DFT results

- NaBi₂TaO₆ (R3, no. 146), ordered R3 structure with 46% unlike-atom pairs: GGA-PBEsol formation energy -1.93 eV/atom
- NbIr2 (C2/m): MACE-MPA-0 (machine-learned potential) formation energy -0.43 eV/atom
- SnGeO3 (P21/m): rev-vdW-DF2 (remark: doubtful: it relaxed to a cell whose proportions differ from the given one's by over 8%) formation energy -1.56 eV/atom
- Rb2Sc2Bi2Se (I4/mmm): HSE06 hybrid DFT (remark: doubtful: it includes the strain energy of another functional's geometry) formation energy -1.00 eV/atom
- ErAuAg₄ (F-43m, no. 216): GGA-PBEsol (remark: not the ground state) formation energy -0.23 eV/atom
- La2Pt3ZnSb4 (P-4m2): MACE-MPA-0 (machine-learned potential) formation energy -0.80 eV/atom
- NiCu₃O₆ (Cmmm, no. 65): GGA-PBEsol (remark: doubtful) formation energy -0.51 eV/atom
- Zr8Nb (I4/mmm): r2SCAN meta-GGA formation energy 0.11 eV/atom